DFT results

Sc4C2S (#63) by DFT (r2SCAN) => density 3.61 g/cm³, energy above competing phases 52 meV/atom, cohesive energy 5.98 eV/atom, states at Fermi level 0.37 per eV per atom
Hf2AlC MAX phase (#194) by r²SCAN+rVV10 => density 10.00 g/cm³, energy above competing phases 28 meV/atom, cohesive energy 7.02 eV/atom, states at Fermi level 0.27 per eV per atom [measured: density = 9.94 g/cm³ (theoretical density from lattice parameters)]
HoNi2B (#62) by r²SCAN+rVV10 => density 9.82 g/cm³, energy above competing phases 147 meV/atom, states at Fermi level 0.65 per eV per atom
cristobalite-type BAsO4 by DFT (r2SCAN) => density 3.63 g/cm³, energy above competing phases -50 meV/atom, cohesive energy 5.18 eV/atom [measured: density = 3.64 g/cm³ (tetragonal, 298 K)]
Zn2SiTe4 (#121) by vdW-DF3-opt2 => density 5.29 g/cm³, energy above competing phases 14 meV/atom
TbNiGa4 (#63) by DFT (r2SCAN) => density 8.18 g/cm³, energy above competing phases 4 meV/atom, states at Fermi level 0.30 per eV per atom
SrNiIn4 (Cmcm) by DFT-PBEsol => density 7.35 g/cm³, energy above competing phases -6 meV/atom, states at Fermi level 0.39 per eV per atom
La2Rh3Ga5 (#72) by DFT (r2SCAN) => density 8.21 g/cm³, energy above competing phases -3 meV/atom, cohesive energy 4.70 eV/atom, states at Fermi level 0.46 per eV per atom
YSc2O4 (#6) by DFT (r2SCAN) => density 4.97 g/cm³, energy above competing phases 64 meV/atom, cohesive energy 6.98 eV/atom, states at Fermi level 0.09 per eV per atom
Y2ZnSi (#11) by DFT (r2SCAN) => density 4.92 g/cm³, energy above competing phases 15 meV/atom, cohesive energy 4.26 eV/atom, states at Fermi level 0.62 per eV per atom
CdZnGe2As4 (I-4) by DFT (r2SCAN) => density 5.41 g/cm³, energy above competing phases 10 meV/atom, cohesive energy 2.90 eV/atom
monoclinic LaTaO4 (P21/c) by DFT (r2SCAN) => density 7.78 g/cm³, energy above competing phases -54 meV/atom, cohesive energy 7.40 eV/atom
Mn3Al4 (#139) by revTPSS => density 5.19 g/cm³, states at Fermi level 0.59 per eV per atom
Cd2Mn3O8 (#12) by r²SCAN+U => density 5.86 g/cm³, energy above competing phases -42 meV/atom
BaNi2Sc8O15 (Cmc21) by r²SCAN+U => density 4.53 g/cm³, energy above competing phases 13 meV/atom
WMo3 (Ibam) by DFT (r2SCAN) => density 12.18 g/cm³, energy above competing phases 380 meV/atom, cohesive energy 5.83 eV/atom, states at Fermi level 0.83 per eV per atom
double perovskite Ba2ScSbO6 by DFT (r2SCAN) => density 6.42 g/cm³, energy above competing phases -126 meV/atom, cohesive energy 5.72 eV/atom [measured: Ba2ScSbO6 (tetragonal): density = 6.54 g/cm³]
ThSbTe (#129) by DFT (r2SCAN) => density 8.80 g/cm³, energy above competing phases -44 meV/atom, cohesive energy 4.79 eV/atom, states at Fermi level 0.40 per eV per atom
In5Te3 (Cmcm) by r²SCAN+rVV10 => density 6.71 g/cm³, energy above competing phases 114 meV/atom, cohesive energy 2.81 eV/atom, states at Fermi level 0.32 per eV per atom
Sc2SiS (#63) by DFT (r2SCAN) => density 3.48 g/cm³, energy above competing phases 0 meV/atom, cohesive energy 5.42 eV/atom, states at Fermi level 0.44 per eV per atom
AgIn3Sb2Te2 (#115) by r²SCAN+rVV10 => density 5.79 g/cm³, energy above competing phases 12 meV/atom, cohesive energy 2.97 eV/atom
Sr3As4 (Fdd2) by DFT (r2SCAN) => density 4.64 g/cm³, energy above competing phases -13 meV/atom, cohesive energy 3.56 eV/atom
PtTeO4 (#15) by DFT (r2SCAN) => density 6.18 g/cm³, energy above competing phases 243 meV/atom, cohesive energy 3.82 eV/atom
NiTaO3 (P-1) by r²SCAN+U => density 7.73 g/cm³, energy above competing phases 288 meV/atom
ZnBeSe2 (#122) by DFT (r2SCAN) => density 4.87 g/cm³, energy above competing phases 10 meV/atom, cohesive energy 3.47 eV/atom
spinel Cu2GeO4 by r²SCAN+U => density 5.88 g/cm³, energy above competing phases 16 meV/atom
Y7Pt3 (P63mc) by DFT (r2SCAN) => density 7.44 g/cm³, energy above competing phases 15 meV/atom, cohesive energy 5.47 eV/atom, states at Fermi level 1.13 per eV per atom
Rb2V3O8 (#100) by DFT (r2SCAN) => density 3.39 g/cm³, energy above competing phases -21 meV/atom, cohesive energy 5.53 eV/atom
Ga4TeSe3 (#186) by r²SCAN+D4 => density 5.12 g/cm³, energy above competing phases 25 meV/atom
double perovskite La2FeCrO6 (#14) by r²SCAN+U => density 6.66 g/cm³, energy above competing phases 4 meV/atom
TaMo7 (Immm) by DFT (r2SCAN) => density 11.13 g/cm³, energy above competing phases 3 meV/atom, cohesive energy 5.99 eV/atom, states at Fermi level 0.47 per eV per atom
MgIn2Te4 (#82) by DFT (r2SCAN) => density 5.01 g/cm³, energy above competing phases -11 meV/atom, cohesive energy 2.87 eV/atom [measured: MgIn2Te4 (β-Cu2HgI4 type, I-42m): density = 5.39 g/cm³]